Crystal, Space group, System, Functional, Remark, Result, experiment
Rh3RuO6, R3, -, r2SCAN, -, formation enthalpy -0.89 eV per atom, -
Y2Mg7, R3m, (10-11) surface, r2SCAN, -, surface energy 0.70 J m-2, -
tetragonal MgPd₅Te, "P4/mmm, no. 123", -, PBEsol, -, net magnetic moment μ 0.00 Bohr magnetons per atom, -
orthorhombic SnO₂, "Pnma, no. 62", -, r2SCAN, -, theoretical bandgap 2.22 eV, "SnO2 (rutile, P42/mnm): band gap = 3.6 eV (single crystal)"
monoclinic NiGe(OH)₆, "P2₁, no. 4", "neutral vacant oxygen site, oxygen chemical potential at its upper limit", r²SCANh, -, energy of formation 3.82 eV, -
(0001)-oriented trigonal Cd₂Ni(BF₄)₂F₆ surface, "P3̄, no. 147", -, r²SCAN+rVV10, -, ionization energy (IE) calculated with a semilocal XC functional 11.45 eV; depth of the conduction band minimum below the vacuum level in semilocal DFT 9.08 eV, -
tetragonal NdNiGe₃, "I4mm, no. 107", -, r2SCAN, -, ρ 7.61 g cm⁻³; decomposition energy ΔEd (compound minus competing phases) 63 meV atom⁻¹; N(EF) 0.21 per eV per atom, -
(100)-oriented orthorhombic Ca₃AlAs₃ surface, "Pnma, no. 62", -, r2SCAN, -, ionization potential 3.53 eV, -
monoclinic CuRu₂I₆, "Cm, no. 8", -, r2SCAN, the magnetic order is undecided, net magnetic moment μ 0.11 Bohr magnetons per atom, -
monoclinic B₂S₃, "Cc, no. 9", -, r2SCAN, -, formation enthalpy -0.42 eV per atom, B2S3 (phase not stated): formation enthalpy = -252 kJ/mol (298 K)
orthorhombic WMoS₄, "Pnma, no. 62", hydrogen in an interstitial position, "r²SCAN+rVV10, against HSE06's band edges", -, depth of the donor charge transition level from the CBM 0.61 eV; acceptor CTL w.r.t. VBM 1.17 eV; deepest defect level measured from the nearest band edge 0.61 eV; defect formation energy of interstitial hydrogen in the +1 charge state for EF at the top of the valence band 1.41 eV, -
(0001)-oriented trigonal AgAu₂ surface, "P3̄m1, no. 164", -, r2SCAN, -, surface energy 0.78 J m-2, -
tetragonal WIr₈Pb, "I4/mmm, no. 139", -, r2SCAN, -, ρ 19.45 g cm⁻³; decomposition energy ΔEd (compound minus competing phases) 73 meV atom⁻¹; cohesive energy of the solid 6.86 eV per atom; N(EF) 0.64 per eV per atom, -
tetragonal Sc₅Se₄S, "I4/m, no. 87", -, r2SCAN, -, formation enthalpy -1.87 eV per atom, -
orthorhombic CsRbBa₃IrTa₃O₁₃, "Amm2, no. 38", -, r²SCAN+rVV10, -, ρ 8.13 g cm⁻³; decomposition energy ΔEd (compound minus competing phases) 2 meV atom⁻¹; cohesive energy of the solid 6.44 eV per atom, -
trigonal LiAgF₆, "P3̄1c, no. 163", -, r²SCAN+rVV10, -, ρ 3.79 g cm⁻³; decomposition energy ΔEd (compound minus competing phases) 32 meV atom⁻¹; cohesive energy of the solid 2.71 eV per atom, -
trigonal Ho₂ScHfRe₆Os₂, "P3m1, no. 156", -, r2SCAN, -, ρ 16.19 g cm⁻³; decomposition energy ΔEd (compound minus competing phases) 33 meV atom⁻¹; N(EF) 0.82 per eV per atom, -
orthorhombic Mo₁₆Ga₅Al₇B₁₆, "Cmm2, no. 35", -, r2SCAN, -, ρ 7.42 g cm⁻³; decomposition energy ΔEd (compound minus competing phases) 89 meV atom⁻¹; cohesive energy of the solid 5.54 eV per atom; N(EF) 0.31 per eV per atom, -
Bi3O4Cl, I23, -, "a learned potential, on slabs that it relaxed and DFT didn't", -, "mean surface energy γ of the equilibrium morphology (slabs relaxed by ML force field, not by DFT) 0.44 J m-2; area fraction of the dominant facet family in the Wulff shape (MLIP-relaxed slabs, no DFT relaxation) 55 %; flatness of the Wulff polyhedron based on surface slabs relaxed only with a machine-learned force field 1; elongation of the Wulff polyhedron based on surface slabs relaxed by a machine-learned force field instead of DFT 1; equilibrium morphology sphericity (slabs optimised by ML potential, not by DFT) 0.93", -
triclinic TeClF₅, "P1, no. 1", -, r²SCAN+rVV10, -, ρ 3.64 g cm⁻³; decomposition energy ΔEd (compound minus competing phases) 10 meV atom⁻¹; cohesive energy of the solid 3.12 eV per atom, -
monoclinic Ag₈HgV₇F₄₈, "P2₁/m, no. 11", -, r2SCAN, -, theoretical bandgap 0.16 eV, -
ScZrCu2As3, P21/m, -, r2SCAN, -, rigidity modulus 48 GPa; E-modulus 126 GPa, -
Ti2Co3Ga, P-3m1, (11-20) surface, "learned potential, on a structure that it relaxed and DFT didn't", -, "CO adsorption energy E_ads by machine-learned force field (MLFF-optimised geometry, not re-optimised with DFT) -1.77 eV", -
trigonal Ca₂Mg₃CdP₄, "P3̄m1, no. 164", -, r2SCAN, -, rigidity modulus 44 GPa; E-modulus 107 GPa, -
BaSnS2, C2/c, -, PBEsol, -, theoretical direct gap Eg^dir 1.04 eV, "BaSnS2 (monoclinic, P21/c): band gap = 2.4 eV"
tetragonal PtCuAl₄, "P4/mmm, no. 123", -, r2SCAN, -, net magnetic moment μ 0.00 Bohr magnetons per atom, -
orthorhombic ReOs₂Ir, "Cmcm, no. 63", -, r2SCAN, -, ρ 22.27 g cm⁻³; decomposition energy ΔEd (compound minus competing phases) -9 meV atom⁻¹; cohesive energy of the solid 7.89 eV per atom; N(EF) 0.50 per eV per atom, -
triclinic CsAg₂Te₂, "P1̄, no. 2", -, r2SCAN, -, net magnetic moment μ 0.00 Bohr magnetons per atom, -
orthorhombic Hf₃N₄, "Pnma, no. 62", -, r2SCAN, -, formation enthalpy -1.87 eV per atom, -
monoclinic Ti₉O₁₇, "Cm, no. 8", -, r2SCAN, -, ρ 3.91 g cm⁻³; decomposition energy ΔEd (compound minus competing phases) 47 meV atom⁻¹; cohesive energy of the solid 6.73 eV per atom; N(EF) 0.11 per eV per atom, -
orthorhombic InAlCl₄, "Pnma, no. 62", -, r2SCAN, -, theoretical bandgap 4.37 eV, -
LiMgNiScO4, P4/mmm, -, r²SCAN+U, -, ρ 4.38 g cm⁻³; decomposition energy ΔEd (compound minus competing phases) 63 meV atom⁻¹, -